r²SCAN-D4//ωB97X-D3(BJ) run on the gas-phase dissociative ionization e⁻ + PtF(acac) → Pt(acac) + F⁺ + 2 e⁻, acac: acetylacetonato (remark: not checked against measurements) finished: thermochemical onset at 0 K = 22.20 eV
HSE06 ΔSCF on r²SCAN geometries run on amorphous Ga-Zn oxide (Ga:Zn = 1:2), Ga atom (neighbours O at 1.84, 1.88 and 1.91 Å; H at 1.54 Å; nearest metal Zn at 2.79 Å; 1.54 Å from the defect) at an O vacancy holding one H (charge -1; as H on metal; the missing O was bonded to 3 Ga; nearest metals Ga at 1.5 Å, Ga at 1.9 Å, Ga at 2.0 Å, Zn at 2.5 Å and Zn at 3.4 Å) (remark: not checked against measurements; a learned potential made the glass; it may ionize in a larger cell; metals trap two of the electrons, and in HSE06 such forms are almost never as stable as charge +1; without the cell's charged background, about 0.2 eV higher per unit of positive charge) finished: Ga 2p BE shift vs. mean Ga BE of the defect-free film = -0.55 eV